When Li1 O4 Si1 Y1 in No. 14 is calculated with PBEsol, at the ground state's structure, the estimated energy separation from the Ce³⁺ 5d state to the conduction band minimum is 0.48 eV.
When Ba1 O7 Si2 Zn2 in No. 63 is calculated with r2SCAN+U, at the ground state's structure, the estimated energy separation from the Ce³⁺ 5d state to the conduction band minimum is 0.08 eV.
When monetite (CaHPO4) in No. 1 is calculated with r2SCAN+U, at the ground state's structure, the estimated energy separation from the Ce³⁺ 5d state to the conduction band minimum is 1.63 eV.
When Ga3 O12 Sc2 Y3 in No. 230 is calculated with r2SCAN+U, at the ground state's structure, the estimated energy separation from the Ce³⁺ 5d state to the conduction band minimum is 0.08 eV.